HSE06 on r2SCAN geometries run on amorphous In-Ga-Zn oxide (In:Ga:Zn = 1:2:1), O atom (bonded to 1 In and 2 Ga; 2.96 Å from the defect) at an O vacancy (charge +2; the missing O was bonded to 1 In, 1 Ga and 1 Zn; nearest metals Zn at 2.4 Å, Ga at 2.8 Å, In at 2.9 Å, Ga at 3.1 Å and Ga at 3.2 Å) (remark: such values missed their lab check; a learned potential made the glass) finished: quadrupole coupling C_Q of ¹⁷O = 6.31 MHz
HSE06 on r2SCAN geometries run on In-Zn-O in the amorphous phase (In:Zn at. ratio 5:1), O atom (bonded to 4 In; 2.44 Å from the defect) at an O vacancy holding two H (charge 0; as two H on metals; the missing O was bonded to 3 In; nearest metals In at 2.0 Å, In at 2.3 Å, In at 2.5 Å, Zn at 2.9 Å and In at 3.4 Å) (remark: such values missed their lab check; a learned potential made the glass) finished: quadrupole coupling C_Q of ¹⁷O = -2.01 MHz
HSE06 on r2SCAN geometries run on Ga-Zn-O in the amorphous phase (Ga:Zn at. ratio 5:1), O atom (bonded to 4 Ga at 1.87 to 2.11 Å), undefected host, quenched structure no. 5 (remark: such values missed their lab check; a learned potential made the glass) finished: quadrupole coupling C_Q of ¹⁷O = 2.75 MHz
HSE06 on r2SCAN geometries run on In-Zn-O in the amorphous phase (In:Zn at. ratio 1:2), O atom (bonded to 1 In and 3 Zn at 1.95 to 2.09 Å), undefected host, quenched structure no. 4 (remark: such values missed their lab check; a learned potential made the glass) finished: quadrupole coupling C_Q of ¹⁷O = 1.11 MHz
LAK on r2SCAN geometries run on amorphous In-Ga-Zn oxide (In:Ga:Zn = 2:1:1), O atom (bonded to 1 In, 1 Ga and 1 Zn; 2.80 Å from the defect) at interstitial H (charge -1; as a hydroxyl; nearest metals Zn at 2.4 Å, Zn at 2.4 Å, Ga at 2.8 Å, In at 2.9 Å and Ga at 3.0 Å) (remark: such values missed their lab check; a learned potential made the glass; it may ionize in a larger cell; metals trap two of the electrons, and in HSE06 such forms are almost never as stable as charge +1) finished: quadrupole coupling C_Q of ¹⁷O = 4.96 MHz
r2SCAN run on amorphous In-Zn oxide (In:Zn = 1:3), O atom (bonded to 1 In and 3 Zn; 3.01 Å from the defect) at an O vacancy (charge +2; the missing O was bonded to 2 In and 1 Zn; nearest metals In at 2.4 Å, In at 2.4 Å, Zn at 2.7 Å, Zn at 3.0 Å and Zn at 3.4 Å) (remark: such values missed their lab check; a learned potential made the glass) finished: quadrupole coupling C_Q of ¹⁷O = 2.41 MHz, field-gradient asymmetry η = 0.75
HSE06 on r2SCAN geometries run on amorphous InGaZnO4, O atom (bonded to 1 In, 1 Ga and 1 Zn; 2.66 Å from the defect) at an O vacancy (charge +2; the missing O was bonded to 1 In and 2 Zn; nearest metals Zn at 2.0 Å, In at 2.2 Å, Zn at 2.4 Å, Ga at 2.7 Å and Ga at 2.7 Å) (remark: such values missed their lab check; a learned potential made the glass) finished: quadrupole coupling C_Q of ¹⁷O = 5.98 MHz
HSE06 on r2SCAN geometries run on amorphous Ga-Zn oxide (Ga:Zn = 1:2), O atom (bonded to 4 Zn at 1.94 to 2.04 Å), defect-free, quenched sample 4 (remark: such values missed their lab check; a learned potential made the glass) finished: quadrupole coupling C_Q of ¹⁷O = -1.48 MHz